DFT results

Task: estimate the HSE06 result for trigonal BaLa₂O₆Th (space group P3̄m1).
Answer: calculated least direct gap 4.60 eV

Q: What does r2SCAN give for hexagonal NiPTh (space group P6₃/mmc)?
A: The volume is 18 Å³/atom.

Task: estimate the r2SCAN result for cubic GaLiNa₂ (space group Fm3̄m).
Answer: energy of formation 0.0 eV/atom

Task: estimate the r2SCAN result for tetragonal CsNaSe (space group P4/nmm).
Answer: density 3.85 g/cm³, energy above competing phases -46 meV/atom and cohesive energy 2.75 eV/atom

Q: What does r²SCAN+rVV10 give for orthorhombic Ag₂GeHgSe₄ (space group Pmn2₁)?
A: The density is 6.42 g/cm³, the energy above competing phases is 15 meV/atom and the cohesive energy is 2.97 eV/atom.

Q: What does r²SCAN+rVV10 give for rhombohedral InSnTe (space group R3̄m)?
A: The net moment is 0.0 μB/atom.

Task: estimate the HSE06 result for monoclinic F₂LaLuO₂ (space group C2/c).
Answer: volume 15 Å³/atom

Task: estimate the r2SCAN result for orthorhombic B₆CeFe₂ (space group Immm).
Answer: calculated band gap 0.0 eV